Calculations on WMoRu<sub>4</sub>Rh<sub>2</sub> (Amm2) with r²SCAN yield a volume of 14.0 Å³/atom.
With r²SCAN, we obtain for Cs<sub>2</sub>SnCl<sub>2</sub>I<sub>2</sub> (I4/mmm) ((100)-plane biaxial strain: -0.8%) an energy relative to the unstrained cell of 0.602 meV/atom and a mean in-plane stress, positive in tension of -0.286 GPa.
Calculations on Cs2HgBr (Cmcm) with PET-OMat-S (machine-learned potential) yield a shear modulus (Hill average) of 2.93 GPa, a Young's modulus (Hill average) of 7.64 GPa, a Poisson's ratio (Hill average) of 0.304, a longitudinal speed of sound in a polycrystal of 1.565 km/s, a transverse speed of sound in a polycrystal of 0.831 km/s and an elastic Debye temperature of 73.38 K.
With r2SCAN+SOC, we obtain for Ag<sub>3</sub>VS<sub>3</sub>Se (R3m) a calculated smallest direct gap of 1.029 eV.
With RS-DDH, we obtain for RbZnAlBr<sub>6</sub> (P312) a calculated band gap of 5.96 eV.
Calculations on NbSi<sub>3</sub>C<sub>4</sub> (R3m) with r²SCAN yield a lattice constant a of 3.140 Å, a lattice constant c of 31.81 Å, a density of 4.130 g/cm³ and a mean distance to the nearest neighbour of 1.919 Å.
Calculations on Pb<sub>2</sub>ZnSn<sub>3</sub>Se<sub>6</sub> (C2/m) (at the lattice parameters of Pb<sub>2</sub>CdSn<sub>3</sub>Se<sub>6</sub>) with HSE yield a calculated band gap of 0.69 eV.
Calculations on YZrAs2 (R-3m) with optB88-vdW (remark: without LO-TO splitting) yield a highest zone-center phonon frequency of 228 cm-1.